Simulation summary

We ran HSE06 on Ge4Bi3SbS4Te6 (Cm, #8) (remark: doubtful: it includes the strain energy of another functional's geometry) and found that its Ge2Bi2S2Te3–Ge2Sb2S2Te3 mixing energy (R3m endmembers as reference) is -3.119 meV atom⁻¹. We ran HISS on the (0001) surface of TaRh3 (P63/mmc) (11.0 Å film) and found that its D(E) averaged from about 0.2 eV below to about 0.2 eV above EF is 0.950 states/eV per atom.